{"compound": "CaCl6MnRb2", "space_group": "Fm-3m", "method": "r2SCAN+U+rVV10", "net magnetic moment [μB per atom]": 0.0}
{"compound": "BeLaN3Th", "space_group": "P21/m", "method": "r2SCAN meta-GGA", "volume [Å³ per atom]": 15}
{"compound": "AgCu3O4", "space_group": "P42/m", "method": "r2SCAN+U", "mean Bader basin volume (Ag) [Å³]": 14.6, "mean Bader basin volume (Cu) [Å³]": 9.9, "mean Bader basin volume (O) [Å³]": 10.7}
{"compound": "HfLa2N4Np", "space_group": "P2/m", "method": "r2SCAN meta-GGA", "volume [Å³ per atom]": 15}
{"compound": "C12H32O22Yb2", "space_group": "P-1", "method": "r2SCAN+rVV10", "other spins edge below the valence band top [eV]": 0.32, "other spins edge above the conduction band bottom [eV]": 4.30}
{"compound": "La2GeAs", "space_group": "Cmcm", "method": "r2SCAN+rVV10", "remark": "metallic, and in good metals electrons carry most of the heat", "bulk over shear modulus": 1.77, "longitudinal sound speed [km/s]": 4.40, "transverse sound speed [km/s]": 2.49, "mean sound speed [km/s]": 2.77, "Debye temperature [K]": 271, "minimum lattice thermal conductivity [W/(m K)]": 0.56}
{"compound": "PbUO2(SeO3)2", "space_group": "Pmc21", "method": "r2SCAN meta-GGA", "nearest neighbours (Se–O) [Å]": 1.67, "nearest neighbours (U–O) [Å]": 1.81, "nearest neighbours (Pb–O) [Å]": 2.34}
{"compound": "O7Pb4Rb2", "space_group": "P-1", "method": "r2SCAN meta-GGA", "gap slope with pressure [meV/GPa]": 27.8, "calculated gap slope with log volume [eV]": -1.04, "calculated least direct gap slope with log volume [eV]": -1.01, "hydrostatic bulk modulus [GPa]": 37.5}
{"compound": "Co9La2Sc", "space_group": "R-3m", "method": "r2SCAN meta-GGA", "volume [Å³ per atom]": 15}
{"compound": "GaSc3", "space_group": "P63/mmc", "method": "r2SCAN meta-GGA", "volume [Å³ per atom]": 21}
{"compound": "SrRhPdBi2", "space_group": "P21/m", "method": "r2SCAN+rVV10", "width of hyperbolic range [eV]": 0.00, "mean interband ε2 from 800 to 2500 nm": 28}
{"compound": "FeLa6Sn2", "space_group": "Fm-3m", "method": "r2SCAN meta-GGA", "wavelength (dip in reflectance) [nm]": 600, "reflectance (dip in reflectance) [%]": 47}
{"compound": "Co4CrZr", "space_group": "F-43m", "method": "r2SCAN meta-GGA", "magnetisation [T]": 1.45, "spin polarisation at Fermi level [%]": -56}
{"compound": "CaO6Ru2Sr", "space_group": "Pmc21", "method": "r2SCAN meta-GGA", "mean Bader basin volume (Sr) [Å³]": 15.0, "mean Bader basin volume (Ca) [Å³]": 11.4, "mean Bader basin volume (Ru) [Å³]": 10.6, "mean Bader basin volume (O) [Å³]": 11.7}
{"compound": "S3Sr4", "space_group": "R-3m", "method": "r2SCAN+rVV10", "absorption of a small sphere in water (400 to 700 nm) [μm²/μm³]": 5.6, "absorption of a small sphere in water (700 to 1350 nm) [μm²/μm³]": 14}
{"compound": "I3NdO9", "space_group": "P21/c", "method": "r2SCAN meta-GGA", "mean electron effective mass [electron masses]": 2.80}